[RPBE on rescaled rev-vdW-DF2 geometries] inward O diffusion at the RuSi(110) surface (CsCl structure, Ru/Si termination), O overlayer of areal density 9.6 nm⁻² (7 atoms per cell), most weakly held atom penetrating from its optimal site on the surface to its optimal site no more than 2.15 Å beneath it, remainder left adsorbed (remark: not checked against measurements; the layer reconstructs the surface, and other reconstructions may be lower; metastable, as a structure with another adatom moved lies lower; a whole plane shifted sideways, so it may depend on the slab's size; the saddle leads to a state with another adatom moved; not the effective barrier, as the route passes a lower minimum that would trap the atom): energy of the saddle point relative to the starting site (without zero-point energy) = 1.00 eV
[RPBE on rescaled rev-vdW-DF2 geometries] N in-diffusion at Al-terminated NiAl(100), 7 N adatoms per cell (10.6 per nm²), the least tightly bound one going from its lowest-energy absorbed state up to 2.15 Å deep to the lowest-energy one 2.15–4.3 Å deep, the rest staying on the surface (remark: not checked against measurements; metastable, as a structure with another adatom moved lies lower; not the effective barrier, as the route passes a lower minimum that would trap the atom): energy of the saddle point relative to the starting site (without zero-point energy) = 2.90 eV
[BEEF-vdW on rescaled rev-vdW-DF2 geometries] diffusion of subsurface H toward the stepped Ru(10-15) surface, 1.0 H/nm², most stable site at 2.15–4.3 Å depth → most stable site at depth ≤ 2.15 Å (remark: not checked against measurements; not the effective barrier, as the route passes a lower minimum that would trap the atom): energy of the saddle point relative to the starting site (without zero-point energy) = 0.53 eV
[r2SCAN+rVV10 on rescaled rev-vdW-DF2 geometries] O diffusion into the Si-terminated (112) surface of tetragonal MoSi2, 8 O adatoms per cell (9.7 per nm²), the least tightly bound one going from its lowest-energy absorbed state up to 2.15 Å deep to the lowest-energy one 2.15–4.3 Å deep, the rest staying on the surface (remark: not checked against measurements; the layer reconstructs the surface, and other reconstructions may be lower; a whole plane shifted sideways, so it may depend on the slab's size; metastable, as a structure with a displaced host atom lies over 1 eV lower; not the effective barrier, as the route passes a lower minimum that would trap the atom): energy of the saddle point relative to the starting site (without zero-point energy) = 3.40 eV